HfSiC2 (P63mc) by DFT (PBEsol) => CBM effective mass 0.49 m0
Al3PAs2 (Imm2), ε_[010] = -1%, uniaxial by PBEsol+SOC (remark: doubtful) => CBM effective mass 0.31 m0
ScBiAl2O6 (I-42m) by DFT (LDA) => CBM effective mass 0.30 m0
GeSi2 (P3m1), ε_[0001] = -1%, uniaxial by PW91 => CBM effective mass 0.28 m0
InGa3Al2P6 (P-4m2) by DFT (PBE) => CBM effective mass 0.35 m0
CaV2O6 (C2/m), at 3 GPa by DFT (PBE) (remark: doubtful) => CBM effective mass 7.56 m0
Cd2SSe (P-4m2), biaxially strained by -2.4% in the (001) plane by PBE+rVV10L => CBM effective mass 0.08 m0
LaLuNb2O8 (C2) by DFT (LDA) => CBM effective mass 1.35 m0
hafnium zirconium titanium oxide Hf2ZrTiO8 (P-42m) by DFT (LDA) (remark: doubtful) => CBM effective mass 2.46 m0
Al4Sb3P (P-43m), ε_[111] = +3%, uniaxial by PBE+D3 => CBM effective mass 0.20 m0
LaScBr4Cl2 (Pm), ε_[001] = +0.75%, uniaxial by DFT (LDA) => CBM effective mass 1.76 m0
WMoS2Se2 (Pm), biaxially strained by -3% in the (001) plane by GFN1-xTB (tight binding) (remark: doubtful: it relaxed to a cell whose proportions differ from the given one's by over 8%) => CBM effective mass 0.65 m0